r2SCAN run on a-InGaZnO (In:Ga:Zn = 2:1:2), In atom (bonded to 6 O; 3.98 Å from the defect) at an O vacancy (charge 0; the missing O was bonded to 1 In, 1 Ga and 2 Zn; nearest metals Zn at 1.5 Å, Ga at 1.7 Å, In at 1.9 Å, Zn at 2.6 Å and Zn at 3.6 Å) (remark: not checked against measurements; a learned potential made the glass; with the core hole its sign may differ) finished: initial-state In 1s core-level binding energy shift relative to the In average in the defect-free film = -0.62 eV, In 1s binding energy shift without final-state effects, relative to the same atom in the absence of the defect = -0.03 eV
transition-state theory on HSE06-D3(BJ)//r2SCAN+rVV10 with a ωB97M-V cluster correction run on hydrogen-passivated silicon (110) surface outside the reaction site, reaction Si2H6(g) → Si2H5* + H* (dissociative adsorption) at two bonded surface atoms (bare Si and bare Si), 1.25 nm² cell (remark: r2SCAN+rVV10 missed its lab check on barriers) finished: log10 of the surface reaction rate constant in s⁻¹, starting from the adsorbed state, at 800 °C = 10.3, log10 of the surface reaction rate constant in s⁻¹, starting from the adsorbed state, at 1000 °C = 10.6
DD-PBE0 run on H_i in low-density a-InGaZnO4 (ρ = 5.53 g/cm³), 168-atom sample no. 7 (remark: a learned potential made the glass; the activation energy is too high, to judge by measurements) finished: effective long-range hopping barrier with the deepest site as energy zero, charge +1 = 1.30 eV
r2SCAN+rVV10//rev-vdW-DF2 run on Mo(321) with adsorbed MoCl2 (remark: the same calculation in rev-vdW-DF2 missed its lab check; some starts fell apart, so it may be short-lived) finished: E_form (ref. Mo(s), HCl(g), H2(g)) = -4.19 eV
RPBE-D3//r2SCAN+rVV10 run on Hf(OMe)4 adsorbed on amorphous SiO2 with 4.1 OH per nm², coverage 0.69 per nm², intact (remark: the same calculation in r2SCAN+rVV10 missed its lab check; one small patch, and a learned potential made the glass; counts from the monomer, though the vapour can be largely dimers; the surface is metastable, as it has a lower form) finished: ΔE_ads (negative means binding) = -1.00 eV
r2SCAN run on β-gallium(III) oxide, C substitutional on O next to a N substitutional on O, in its lowest form at each charge (remark: not checked against measurements) finished: relaxation volume for q = +1, E_F at the VBM = 6.1 Å3, Ω_rel for q = +1 with E_F at the conduction-band minimum = 13.3 Å3, dE_f/dε_∥ ((001) biaxial strain, tension positive, charge state +1, E_F = E_VBM) = -54 meV/%, dE^f/dε under [100] uniaxial tension, charge state +1, E_F = E_V = 45 meV/%
LDA on r2SCAN+rVV10 geometries run on 180° domain wall on (110) in polar orthorhombic (Pca21) Hf0.5Zr0.5O2, with the tetragonal pattern reversed and the polar layers in register, cations ordered in planes that alternate along a (remark: not checked against measurements) finished: areal energy density of the domain wall = 142 mJ/m², barrier for the whole wall to move one step with oxygen crossing the cation plane = 68.6 mJ/m²
r2SCAN run on incorporated water (one molecule, as H2O or two hydroxyls) in amorphous In-Ga-Zn-O with [In]:[Ga]:[Zn] = 1:4:1, charge 0, as a whole molecule, with O bonded to In at 2.24 Å (remark: a learned potential made the glass) finished: highest harmonic LVM wavenumber of the defect in a rigid host = 3233 cm-1, net charge on that O (Bader partitioning) = -1.28 e
RPBE//rev-vdW-DF2 run on AlH2(CH2CHCH2)* dissociation into AlH2* and CH2CHCH2* on the Al/Ir-terminated IrAl(110) surface (remark: a bond is so stretched that an adsorbate may be little more than its pieces; the barrier may be far too high, as the path may not begin at the reactant's lowest pose; an earlier saddle may be higher) finished: forward barrier E_a,fwd, referenced to the adsorbed reactant = 1.78 eV
rev-vdW-DF2//r2SCAN+rVV10 run on clean TiN (100) facet, reaction [CH3O]* + Ru(tmm)(CO)3 → [CH3O]Ru(tmm)(CO)2* + CO (Ru(tmm)(CO)3 = tricarbonyl(trimethylenemethane)ruthenium) at a full inhibitor layer of trimethoxy(propyl)silane (bound by Si(nPr)(OMe)3 → SiC5H13O2* + CH3O*; 1.7 per nm²), 1.78 nm² cell (remark: not checked against measurements; from a constrained structure, not a true saddle; its electronic state is in doubt; the constraint may raise the top) finished: activation barrier relative to the adsorbed state = 2.49 eV
PBEsol on r2SCAN geometries run on GaN [P63mc], Sn on Ga's site at the I2 stacking fault on (0001), charge +1 (remark: not checked against measurements) finished: dopant segregation energy at the site closest to the fault plane, taken from the side of the polar fault with the lower dopant energy, negative values meaning segregation is favored = 0.113 eV, minimum segregation energy over sites near the planar fault, for the side of the polar fault on which the defect has the lower energy, negative if bound to the fault = 0.006 eV
r2SCAN+rVV10//rev-vdW-DF2 run on an adlayer of CH on Si-terminated hexagonal MoSi2(10-11), 1.07 nm² cell (remark: not checked against measurements; the surface itself rearranges) finished: mean formation energy per adsorbate at 7.5 per nm², against CH4(g) and H2(g) = 1.20 eV, mean formation energy per adsorbate at 9.4 per nm², against CH4(g) and H2(g) = 1.31 eV, mean formation energy per adsorbate at 12.2 per nm², against CH4(g) and H2(g) = 1.54 eV, mean formation energy per adsorbate at 13.1 per nm², against CH4(g) and H2(g) = 1.59 eV
RPBE//rev-vdW-DF2 run on reaction Al(acac)(CH3)2* → Al(acac)(CH3)* + CH3* on Al/Sc-terminated Al3Sc(111), acac: acetylacetonate finished: E_TS relative to the gas-phase reactant = 1.34 eV
rev-vdW-DF2 run on the reaction AlCpCl2* → AlCpCl* + Cl* on Al-terminated RuAl(100) (remark: this method puts whole depositions too far uphill) finished: energy of reaction with all species adsorbed separately = 0.45 eV
r2SCAN+rVV10 run on NH2/NH-terminated amorphous Si3N4 (4.3 NH2/nm², 4.3 NH/nm²), reaction Ru(chd)(CO)3 → Ru(chd)(CO)2* + CO (Ru(chd)(CO)3 = tricarbonyl(1,3-cyclohexadiene)ruthenium) at a full inhibitor layer of acetic acid (bound by AcOH + NH2* → C2H3O2* + NH3; 4.3 per nm²), less one molecule per cell,, 1.16 nm² cell (remark: an unconfirmed saddle; one patch of a glass that a learned potential made; the slab has a lower form) finished: Bader charge on the reacting N atom in the transition state = -1.94 e, Bader charge on the reacting Ru atom in the transition state = 0.79 e, Bader charge on the reacting C atom in the transition state = 1.13 e
rev-vdW-DF2//r2SCAN+rVV10 run on (0001) LaF3, reaction La(OCH3)2* + F* → La vacancy + LaF(OCH3)2(g) at a top La atom (originally bonded to 9 F), 1.33 nm² cell (remark: not checked against measurements) finished: desorption energy of the volatile etch product = 5.57 eV
transition-state theory on r2SCAN+rVV10 (no better than guessing on published processes) run on bare Ru(0001) against SiOCH (modelled by methylated amorphous SiO2 with 2.8 Si-CH3 and 1.4 OH per nm²), initial uptake of bis(ethylcyclopentadienyl)ruthenium after the inhibitor chlorotrimethylsilane (100 Pa; a full layer wherever it stays), precursor at 10 Pa (remark: this method missed its lab check on sticking probabilities; first steps on ideal surfaces, not a film's selectivity; one patch of a glass that a learned potential made; the slab may have a lower form; this approach missed its lab check on selectivity; uptake on Ru(0001) may be too high; uptake on SiOCH may be too high) finished: log10[uptake rate on Ru(0001) / uptake rate on SiOCH] at 250 °C = 18.6, log10[uptake rate on Ru(0001) / uptake rate on SiOCH] at 350 °C = 15.6
r2SCAN run on amorphous indium zinc oxide with an atomic In:Zn ratio of 1:1, In atom (with a share of the trapped electrons; neighbours O at 2.18, 2.23, 2.25 and 2.60 Å; nearest metal In at 3.07 Å; 1.58 Å from the defect) at an O vacancy holding one H (charge -1; as H on metal; the missing O was bonded to 2 In and 1 Zn; nearest metals In at 1.6 Å, In at 1.8 Å, Zn at 2.3 Å, In at 3.2 Å and In at 3.3 Å) (remark: not checked against measurements; a learned potential made the glass; the structure isn't a minimum in HSE06; it may ionize in a larger cell; metals trap two of the electrons, and in HSE06 such forms are almost never as stable as charge +1; without the cell's charged background, about 0.2 eV higher per unit of positive charge; with the core hole its sign may differ) finished: initial-state In 1s core-level binding energy shift relative to the In average in the defect-free film = 0.32 eV, In 1s binding energy shift without final-state effects, relative to the same atom in the absence of the defect = 0.30 eV
CCSD(T)//ωB97X-D3(BJ) run on gaseous GaH3(thf), name: trihydrido(tetrahydrofuran)gallium (remark: not checked against measurements; the ion is at best metastable; a dipole-bound anion wouldn't show in this basis) finished: adiabatic EA with the anion optimized to a complex of weakly interacting fragments = -0.18 eV
rev-vdW-DF2 run on pristine m-HfO2(001), ordered monolayer of the alcohol C4H10O (R-OH → RO* + H*, R = butyl, H* on a surface anion), 3.79 molecules per nm², 1 per cell (remark: this kind of calculation missed its lab check) finished: monolayer thickness (top atom of the uncoated surface to top atom of the molecules, excluding H) = 3.6 angstrom
r2SCAN+rVV10 run on Ga(NMe2)3 adsorbed on bare bixbyite In2O3(111), coverage 0.56 per nm², intact (remark: not checked against measurements; the gap nearly closes, so it's sensitive to the cell and method; counts from the monomer, though the vapour can be largely dimers) finished: ΔE_ads (negative means binding) = -3.56 eV
RPBE//rev-vdW-DF2 run on adsorbed CH3CHO on the Ru/Si-terminated (110) surface of CsCl-type RuSi (remark: the same calculation in rev-vdW-DF2 missed its lab check) finished: binding energy to the surface (negative if bound) = 0.07 eV, formation energy relative to CH4(g), H2O(g) and H2(g) = 2.77 eV
r2SCAN run on wurtzite Al0.67Sc0.33N doped with 16.7% La on the cation sites, (0001) film at +3% biaxial strain, one quasi-random Al24Sc16La8N48 cell, single domain (remark: not checked against measurements) finished: piezoelectric constant e33 = 2.55 C/m2, piezoelectric constant e31 = -0.55 C/m2, piezoelectric constant e15 = -0.26 C/m2, piezoelectric modulus e31,f of a laterally clamped film = -2.17 C/m2
PBE0-D3(BJ)//ωB97X-D3(BJ) run on the gas-phase ion-pair formation e⁻ + GaMe3(NMe3) → GaMe2(NMe3)⁺ + CH3⁻ + e⁻ (remark: not checked against measurements) finished: thermodynamic threshold energy at 0 K = 8.02 eV
r2SCAN run on PbGa5Ba5 [P-6m2], r2SCAN structure finished: ⟨v_F⟩ = 4.79 ×10⁵ m/s
PBEsol run on a single Ru adatom at a B step (with a triangular microfacet) of Ru(0001) (remark: functionals disagree on its spin) finished: nearest-neighbor Ru distance at the step foot = 2.47 angstrom, Bader net atomic charge at the bottom of the step = -0.07 e, Hirshfeld spin moment, absolute value, at the step's foot = 0.00 μ_B
r2SCAN run on Sb-doped SiGe (F-43m, 6.25% of Si sites substituted, 1.5×10²¹ cm⁻³), ordered alloy, periodic array of neutral dopants, at the undoped r2SCAN lattice, no spin-orbit coupling (remark: not checked against measurements; the sampled k-points may miss some valleys) finished: E_F − E_C (undoped host with the same number of electrons in jellium) = 0.361 eV
RPBE//rev-vdW-DF2 run on reaction of CoCl* with H* forming Co* and HCl* on Co(0001) (remark: this method puts whole depositions too far uphill) finished: energy of reaction with all species adsorbed separately = 1.79 eV
harmonic transition-state theory on rev-vdW-DF2 run on the reaction SiCl2F2* → SiClF2* + Cl* on Si-terminated IrSi(011) (axes b < a < c) (remark: this method missed its lab check on barriers) finished: 200 °C forward rate constant, log10(k/s⁻¹) = 4.9, 300 °C forward rate constant, log10(k/s⁻¹) = 6.2, 400 °C forward rate constant, log10(k/s⁻¹) = 7.0, log₁₀(k_−1/s⁻¹), reverse step, per site with θ = 1 for each reacting adsorbate, T = 300 °C = -7.5, common logarithm of the reaction probability per molecule striking the surface from the gas at 300 °C = -7.0
r2SCAN+rVV10 with HSE06 band edges run on 2H-molybdenum diselenide [P63/mmc], In substitutional on Mo (remark: such peaks were too low in GaN; this method missed its lab check on levels) finished: peak emission energy E_em for electron capture at charge 0 (if radiative) = 0.82 eV
r2SCAN+rVV10 run on brookite-phase TiO2 with 2 yttrium substituted for titanium and 1 oxygen vacancy for every 16 formula units, lowest arrangement found, stress-free, space group P1 (remark: not checked against measurements; the brookite cell is partly reconstructed; the brookite cell's phonons weren't tested) finished: shortest lattice parameter = 5.222 angstrom, median of the lattice constants a, b and c = 5.536 angstrom, lattice constant along the longest crystallographic axis = 9.504 angstrom, formula unit volume V_fu = 34.31 Å3, maximum deviation of the atoms from their ideal crystallographic positions = 0.64 angstrom
r2SCAN (VASP) run on silicon carbide [P63mc], substitutional As on the C site at the (6,2) double Shockley stacking fault on the (0001) plane, 4H polytype, Zhdanov numbers counted towards the Si face, charge +1 finished: Bader charge of As at the site nearest the fault plane = -1.9 e, d_min(As–Si) at the site closest to the fault plane = 2.190 angstrom, distance of the As atom from its nominal position when occupying the site nearest the fault plane = 0.01 angstrom, Q_Bader(As), far from the fault = -1.9 e, d_min(As–Si) far from the fault = 2.195 angstrom, off-site shift Δr(As) at a site remote from the fault = 0.04 angstrom